Computed values

HfGaAl(100) surface [P4/nmm, no. 129], 9.6 Å film
functional: r2SCAN meta-GGA
DOS within ~0.2 eV of E<sub>F</sub>: 0.547 states/eV per atom

ScAuZnAl, (110) thin film, about 9 Å thick, with Hg for the outermost Zn
functional: HSE06 hybrid DFT
DOS within ~0.2 eV of E<sub>F</sub>: 0.298 states/eV per atom

MgAuZn<sub>2</sub> [I-4m2, no. 119]
functional: DFT-LDA
DOS within ~0.2 eV of E<sub>F</sub>: 0.249 states/eV per atom
Fermi velocity averaged over the Fermi surface: 10.87 10⁵ m/s

KCuFCl<sub>2</sub>(100) surface [I4/mcm, no. 140], 7.0 Å film
functional: r2SCAN meta-GGA
DOS within ~0.2 eV of E<sub>F</sub>: 0.207 states/eV per atom